formula; symmetry; theory; density of states N(E) averaged over approximately E_F ± 0.4 eV [states/eV per atom]; spin polarization ratio near the Fermi energy [%]; maximum spin magnetic moment on a single atom [μ_B]
UB2C; R-3m; LDA; 1.050; 23.48; 1.291